Simulation summary

low-density non-crystalline InGaZnO4 (mass density 5.53 g/cm³), In atom (bonded to 6 O at 2.13 to 2.46 Å), pristine, quenched model 1 by LAK on r2SCAN geometries (remark: such values missed their lab check, which had only other elements; a learned potential made the glass) => ¹¹⁵In C_Q -166 MHz